Computed values

reaction of adsorbed cyclo[C(CHC)CH(O)CCHCHCH] with adsorbed O to adsorbed cyclo[C(CHC)CCHCHCCH(O)] and OH on Ru(10-15) by harmonic transition-state theory on optB88-vdW//rev-vdW-DF2 (remark: the same calculation in rev-vdW-DF2 missed its lab check on barriers) => log10 of the forward rate constant in s⁻¹ (200 °C, per site at unit coverages) -4.9, log10 of the forward rate constant in s⁻¹ (300 °C, per site at unit coverages) -1.8, log10 of the forward rate constant in s⁻¹ (400 °C, per site at unit coverages) 0.4, log10 of the backward rate constant in s⁻¹ (300 °C, per site at unit coverages) 2.3
dissociation of adsorbed Mo(OH)Cl3 into adsorbed MoOCl3 and H on Mo(110) by harmonic transition-state theory on RPBE//rev-vdW-DF2 => log10 of the forward rate constant in s⁻¹ (200 °C) 3.4, log10 of the forward rate constant in s⁻¹ (300 °C) 5.1, log10 of the forward rate constant in s⁻¹ (400 °C) 6.3, log10 of the backward rate constant in s⁻¹ (300 °C, per site at unit coverages) -1.0